DFT results

A (10-10)-oriented surface of ScNiSn intermetallic [P-62m, No. 189] (slab thickness = 6.2 Å) was studied in HSE06 (remark: doubtful: it includes the strain energy of another functional's geometry), where its surface energy equals 1.6 J/m².

A substitutional O impurity at the N site (site 1 of 7) in hafnium titanium nitride Hf3Ti4N7 [R3m, No. 160] (4.76% O doping) was studied in r2SCAN, where its cell length a equals 3.096 angstrom, its unit-cell edge length c equals 52.89 angstrom, its ⟨d⟩ from the doped site to its 6 NNs equals 2.294 angstrom and its per-atom volume change ΔV/V0 equals 0.180 %.

Within r2SCAN+SOC, a (11-20)-oriented surface of V6Mo intermetallic [R-3, No. 148] (slab thickness = 11.1 Å) is found to have an electronic density of states near the Fermi level (within about 0.2 eV) of 1.435 states/eV per atom.

A neutral Sb-on-P antisite in Al5PSb4 [I-4] (40-atom cell, from the pure elements) was studied in vdW-DF-cx (remark: doubtful: it includes the strain energy of another functional's geometry), where its defect formation energy equals 1.0 eV.